Task: estimate the transition-state theory on rev-vdW-DF2//r2SCAN+rVV10 result for the reaction H(g) + NH2* → NH* + H2(g) (abstraction by a radical) at a surface Si atom on otherwise H-passivated 4H-SiC(11-20) (C-H at a neighbouring site, 1.07 nm² periodic surface cell) (remark: r2SCAN+rVV10 missed its lab check on barriers).
Answer: lg(r/s⁻¹) per free surface site, gas → TS, 1 Torr, 1100 °C 4.4, lg(r/s⁻¹) per free surface site, gas → TS, 1 Torr, 1350 °C 4.5 and lg(r/s⁻¹) per free surface site, gas → TS, 1 Torr, 1600 °C 4.6

Q: What does ωB97M-V//ωB97X-D3(BJ) give for the loss of F⁻ from SiF2(SH) on gas-phase electron attachment to leave neutral SiF(SH) (remark: not checked against measurements)?
A: The 0 K thermochemical threshold energy is 1.12 eV.

Task: estimate the LAK on r2SCAN geometries result for an O atom (bonded to 1 In and 2 Ga; 2.87 Å from the defect) at an O vacancy holding one H (charge +1; as H on metal; the missing O was bonded to 2 In and 1 Ga; nearest metals Ga at 1.5 Å, In at 2.2 Å, In at 2.7 Å, Ga at 3.5 Å and Ga at 3.6 Å) in amorphous InGaZnO4 (cooled at 270 K/ps) (remark: such values missed their lab check; a learned potential made the glass).
Answer: nuclear quadrupole coupling constant C_Q of ¹⁷O 5.29 MHz

Task: estimate the transition-state theory on RPBE with r2SCAN+rVV10's prefactor result for a single Ir adatom at an A-type step on Ir(111) (remark: the same calculation in r2SCAN+rVV10 missed its lab check on barriers).
Answer: Γ_hop per path on the terrace at 25 °C 1.2e+06 s⁻¹, Γ_hop per path on the terrace at 100 °C 2.3e+07 s⁻¹, Γ_hop per path on the terrace at 250 °C 6.5e+08 s⁻¹ and Γ_hop per path on the terrace at 400 °C 4.1e+09 s⁻¹

Q: What does rev-vdW-DF2//r2SCAN+rVV10 give for the reaction SiH2Cl* → SiHCl* + H* (decomposition of an adsorbed fragment; the group's H moves to a surface Si atom that is three or more bonds from its site, and its Si atom bonds to a surface Si atom that is two bonds from its site) at the two atoms of one dimer (Si-SiH2Cl and Si-Cl) on otherwise clean silicon(001)-2×1 with one phosphorus atom in the nearest like top site not bonded to the site (slab model with a 2.36 nm² lateral cell) (remark: r2SCAN+rVV10 missed its lab check on barriers; a bare dimer is flat rather than buckled in some state; a lower path may exist; its electronic state is in doubt)?
A: The energy barrier is 1.14 eV and the reverse barrier is 1.53 eV.

Q: What does PBE0-D3(BJ)/SMD//B3LYP-D4 with no outer waters give for the solution-phase equilibrium C6H4O2²⁻ + [Ba(H2O)9]²⁺ ⇌ [Ba(C6H4O2)(H2O)8]⁰ + H2O (solvent: water) (ligand, in any protonation state: catecholate) (remark: the same calculation in ωB97M-V/SMD missed its lab check; the method's mean absolute error on like measurements is 8.8 log units)?
A: The log K for binding at 25 °C is 12.1.

Q: What does HSE06 hybrid DFT give for interstitial Cu in ZnTe in F-43m (remark: a lower state may be missing; a further charge may be stable; this method missed its lab check)?
A: The highest stable charge state is 1 e.

Task: estimate the harmonic transition-state theory on r2SCAN+rVV10//rev-vdW-DF2 result for the reaction NH3* → NH2* + H* on Al-terminated γ-TiAl(110) (remark: the same calculation in rev-vdW-DF2 missed its lab check on barriers; the slab's lower magnetic state isn't used).
Answer: log₁₀ of the forward rate constant k_f (s⁻¹) at 200 °C 3.4, log₁₀ of the forward rate constant k_f (s⁻¹) at 300 °C 4.9, log₁₀ of the forward rate constant k_f (s⁻¹) at 400 °C 6.0, log10 of the reverse rate coefficient in s⁻¹ per surface site at 300 °C, for unit coverages of the reacting species -1.0 and log10 of the reactive sticking coefficient at 300 °C -2.1

Q: What does r2SCAN+rVV10 give for Ca,Mo co-doped antipolar orthorhombic Pbca HfO2 with 6.25% Ca and 6.25% Mo on the cation sites (fully relaxed, single Hf28Ca2Mo2O64 SQS) (remark: not checked against measurements)?
A: The shortest lattice parameter of the pseudocubic cell is 4.999 Å, the second-longest pseudocubic lattice parameter is 5.060 Å and the pseudocubic long-axis length is 5.219 Å.

Task: estimate the r2SCAN+rVV10//rev-vdW-DF2 result for bond scission in Mo(HCl)(NH2)Cl2* to give Mo(NH2)Cl2* and HCl* on a β-Mo2N(001) slab terminated by Mo and N atoms (remark: this method puts whole depositions too far uphill).
Answer: surface reaction energy ΔE, each adsorbate in its own cell 0.10 eV

Q: What does r2SCAN with half a core hole give for the O atom (of those within 4 Å) whose 1s level changes most at an O vacancy (charge +2) in amorphous multicomponent oxide with In, Ga and Zn cations in a mole ratio of 5:1:3 (remark: such values missed their lab check; a learned potential made the glass; some sites aren't minima in HSE06; some sites include a lasting rearrangement of the glass)?
A: The O K-edge XAS center-of-mass shift vs. the same atom with no defect (avg. of 16 sites) is -0.04 eV, the lowest value over 16 sites of the oxygen K-edge X-ray absorption centroid shift, referenced to the same atom without the defect is -0.43 eV, the change in centroid energy of an atom's O K-edge absorption on introducing the defect, highest of 16 sites is 0.42 eV, the SD (1σ) of the shift in O K-edge XANES centroid energy over 16 sites is 0.25 eV, the change in centroid energy of an atom's O K-edge absorption on introducing the defect, averaged over the 3 sites with a first coordination shell of 2 In and 2 Zn is 0.04 eV and the change in centroid energy of an atom's O K-edge absorption on introducing the defect, averaged over the 4 sites with a first coordination shell of 3 In and 1 Zn is -0.20 eV.

Task: estimate the r2SCAN meta-GGA result for the Σ19 (331)[1-10] symmetric tilt grain boundary in rock-salt TiN (remark: not checked against measurements).
Answer: grain boundary energy per unit area 2.339 J m⁻² and excess volume per unit interface area 0.51 Å

Q: What does HSE06 ΔSCF on r2SCAN+rVV10 geometries give for a surface Ti atom (bonded to 6 O; 1.5 Å below the adsorbate-free surface's top heavy atom) beside reacted MoF6 (split into F5MoO (with O from the slab, on Ti) and F (on Ti)) on hydroxylated (001) surface of anatase TiO2 with 4.7 terminal OH groups per nm² (adsorption density 0.78 nm⁻²) (remark: its lab check passed, but had no case like this; the real surface's full reconstruction is left out; its calibration, in a metal, may not carry over; other products may be lower; less sure for a transition metal in a compound)?
A: The Ti 2p3/2 XPS binding energy referred to the vacuum level of the surface before adsorption and calibrated to a single measured peak is 463.87 eV.

Task: estimate the r2SCAN meta-GGA result for host Hf-O bond close to the interface of an amorphous HfO2 film on amorphous InGa3Zn2O8 (3.0 Å into the amorphous HfO2 from interface 1, total charge 0, reaction: Hf-O + H2 → Hf-H + H-O) (remark: one path at one site in one model; the reactants have a lower arrangement; not checked against measurements).
Answer: relative energy of the initial state (zero: separated neutral site and H2 gas molecule) 1.25 eV

Q: What does r2SCAN ΔSCF give for a metal with a share of the trapped electrons at an O vacancy (charge 0) in amorphous multicomponent oxide with In, Ga and Zn cations in a mole ratio of 10:1:1 (remark: not checked against measurements; a learned potential made the glass; most sites may ionize in a larger cell; some sites include a lasting rearrangement of the glass)?
A: The average In 3d chemical shift for indium bonded to 5 O (9 sites, relative to the mean indium binding energy in the defect-free film) is -0.29 eV.

Task: estimate the harmonic transition-state theory on RPBE//rev-vdW-DF2 result for the SiCH3* → CH3* + Si* step on the Si-terminated NbSi2(10-12) slab (remark: the surface itself rearranges).
Answer: log₁₀ of the forward rate constant k_f (s⁻¹) at 200 °C -6.5, log₁₀ of the forward rate constant k_f (s⁻¹) at 300 °C -3.2, log₁₀ of the forward rate constant k_f (s⁻¹) at 400 °C -0.9 and log10 of the reverse rate coefficient in s⁻¹ per surface site at 300 °C, for unit coverages of the reacting species 0.5

Q: What does PBE0-D3(BJ)//ωB97X-D3(BJ) give for the gas-phase reaction WF6 + cyclo[CH2SiH2CH2SiH2] → W(CH2SiH2CH2SiH2F)F5 (second reactant: a molecular model of a carbosilane ring of two Si; surface modeled: a low-k organosilicate) (remark: not checked against measurements)?
A: The enthalpy of activation at 298 K (singlet pathway, from separated reactants) is 147.1 kJ/mol.

Task: estimate the r2SCAN+rVV10 result for the reaction O-GaMe2* + N2O → O-GaMe(OMe)* + N2 (oxidant's insertion; following O-H* + GaMe3 → O-GaMe2* + CH4; the grafted Ga is bonded to one O and one OH of the surface) on hydroxylated (010) surface of β-Ga2O3 with terminal and bridging OH densities of 5.8 and 5.8 nm⁻², respectively (slab model with a 1.37 nm² lateral cell).
Answer: Bader partial charge of the reacting gallium atom at the transition state 1.66 e, Bader partial charge of the reacting carbon atom at the transition state -0.27 e, Bader partial charge of the reacting nitrogen atom at the transition state 0.07 e and Bader partial charge of the reacting oxygen atom at the transition state -0.56 e

Q: What does harmonic transition-state theory on rev-vdW-DF2 give for the reaction CH3C(C)CH* → CH2C(C)CH* + H* on Ru(10-15) (remark: this method missed its lab check on barriers)?
A: The log₁₀ of the forward rate constant k_f (s⁻¹) at 200 °C is 5.4, the log₁₀ of the forward rate constant k_f (s⁻¹) at 300 °C is 6.6, the log₁₀ of the forward rate constant k_f (s⁻¹) at 400 °C is 7.5 and the log10 of the reverse rate coefficient in s⁻¹ per surface site at 300 °C, for unit coverages of the reacting species is 8.2.

Q: What does rev-vdW-DF2 give for CHCO(ads) → CH(ads) + CO(ads) on Rh(111) (remark: this method missed its lab check)?
A: The reaction barrier measured from the adsorbed reactant is 0.24 eV.

Task: estimate the r2SCAN on r2SCAN+rVV10 geometries result for a C atom (bonded to 4 C) of gaseous dicobalt hexacarbonyl tert-butylacetylene (CCTBA) (molecule in isolation).
Answer: Bader atomic charge q(C) in the electronic ground state 0.14 e and Bader charge of C with the core hole (hole charge included) -0.98 e

Task: estimate the r2SCAN with a full core hole result for an O atom (neighbours Ga at 2.05 Å (which has 5 O), Zn at 2.05 Å (4 O), In at 2.11 Å (5 O), In at 2.12 Å (5 O)) in amorphous In-Ga-Zn oxide (In:Ga:Zn = 3:1:1) (defect-free, quenched sample 3, 1 eV broadening, energy scale calibrated to ZnO's measured peak) (remark: not checked against measurements; a learned potential made the glass).
Answer: maximum cross-section σ_max of the 1st of 3 O K-edge absorption peaks 0.93 Mb, O K-edge XANES peak height (absolute cross section, 2nd of 3 peaks) 0.95 Mb and O K-edge NEXAFS cross section at the 3rd of 3 maxima 0.31 Mb

Task: estimate the r2SCAN meta-GGA result for the Al vacancy on Al-terminated CsCl-type RuAl(111) (ideal cut, lowest-energy termination) (remark: not checked against measurements; this ideal face wouldn't be stable in equilibrium; uses lower magnetic states in which it wasn't relaxed).
Answer: E_f,eff (300 °C, stoichiometric bulk reference) 0.37 eV

Q: What does ωB97M-V//r2SCAN+rVV10 give for the reaction O-H* + SiH2Cl2 → O-SiH2Cl* + HCl (first ligand exchange) on hydroxylated wurtzite ZnO(0001) surface with a bridging OH density of 5.6 nm⁻² (slab model with a 1.08 nm² lateral cell) (remark: r2SCAN+rVV10 missed its lab check on barriers; the polar slab has an unscreened field; the products lie above the transition state; the saddle covers only part of the step)?
A: The saddle-point energy relative to the separated reactants is -1.17 eV.

Task: estimate the rev-vdW-DF2 result for AlH3I_ads → AlH3_ads + I_ads on aluminum-terminated Al3Ti(110) (remark: this method missed its lab check).
Answer: reaction barrier measured from the adsorbed reactant 0.27 eV

Q: What does HSE06 (relaxed in HSE06) + transition-state theory with r2SCAN prefactors give for hydrogen interstitial (H_i) in amorphous In-Ga oxide with In:Ga = 1:1 (180-atom supercell, sample 6) (remark: a learned potential made the glass; the activation energy is too high, to judge by measurements)?
A: The log10 of the defect diffusion coefficient in cm²/s for charge state +1 at 100 °C is -20.4, the log10 of the defect diffusion coefficient in cm²/s for charge state +1 at 200 °C is -16.3, the log10 of the defect diffusion coefficient in cm²/s for charge state +1 at 300 °C is -13.6 and the log10 of the defect diffusion coefficient in cm²/s for charge state +1 at 400 °C is -11.7.

Task: estimate the rev-vdW-DF2 with HSE06 band edges result for the point defect Mn_Al in aluminum arsenide (AlAs) (chemical potentials referenced to the elemental phases) (remark: not checked against measurements).
Answer: defect formation energy E^f for a mid-gap Fermi level 1.68 eV and q minimizing the formation energy E_f(q) at E_F = E_g/2 above the VBM -1 e

Task: estimate the PBE0-D3(BJ)/SMD//B3LYP-D4 with no outer waters and a literature proton hydration energy result for the dissociation of aqueous [VCl(H2O)5]²⁺ into [VCl(OH)(H2O)4]⁺ and H⁺ (remark: the same calculation in ωB97M-V/SMD missed its lab check; the method's mean absolute error on like measurements is 4.1 log units).
Answer: pKa value at 25 °C -2.1

Task: estimate the r2SCAN molecular dynamics result for one impact of a neutral 25 eV Ar atom on rearranged form of amorphous SiO2 with F (incident along the normal, on a line that passes 0.81 Å from F at the top and 1.47 Å from Si 1.3 Å below the top, slab at 0 K, depths below the host's highest atom, negative above it) (remark: one trajectory, not a mean; a learned potential made the glass).
Answer: distance of the incident particle from the nearest target atom 37.2 fs into the simulation 2.75 Å, distance of the incident particle from the nearest target atom 47.2 fs into the simulation 2.85 Å, distance of the incident particle from the nearest target atom 98.4 fs into the simulation 2.00 Å, distance of the incident particle from the nearest target atom 235.2 fs into the simulation 2.54 Å, distance of the incident particle from the nearest target atom 352 fs into the simulation 2.50 Å and distance of the incident particle from the nearest target atom 522.2 fs into the simulation 3.55 Å

Q: What does rev-vdW-DF2 give for the loss of one H atom from adsorbed CH2C(O)CHC(CH2)O to the Pt(111) surface, leaving CH2C(O)CHC(CH)O* and H*?
A: The C-H bond length in the transition state (breaking bond) is 1.53 Å, the ν_imag of the transition state (magnitude, slab frozen) is 734 cm⁻¹, the net charge on the adsorbate at the saddle point (Bader partitioning) is -0.29 e and the ΔZPE‡ (forward) is -0.15 eV.

Q: What does LAK give for F-for-O substitution in a monoclinic HfO2(010) stack with Pt(111) electrodes on both sides (in m-HfO2, 9.7 Å from the outermost atomic plane of the electrode at interface 1, coordinated by 3 Hf, 9.4×10¹³ cm⁻²) (remark: one site in one model; run without spin; not checked against measurements)?
A: The formation energy at the Fermi energy of the electrode, using F2 and O2 molecules as chemical potential references is -0.56 eV.

Q: What does transition-state theory on CCSD(T)//PBE0-D3(BJ) give for the gas-phase reaction WCp2H2 + H2O → WCp2H(OH) + H2 (remark: not checked against measurements; the barrier from the reactants' complex may be much higher)?
A: The base-10 logarithm of the per-molecule reaction rate in s⁻¹ at 200 °C and p(co-reactant) = 100 Pa is -20.4, the base-10 logarithm of the per-molecule reaction rate in s⁻¹ at 300 °C and p(co-reactant) = 100 Pa is -16.4 and the base-10 logarithm of the per-molecule reaction rate in s⁻¹ at 400 °C and p(co-reactant) = 100 Pa is -13.5.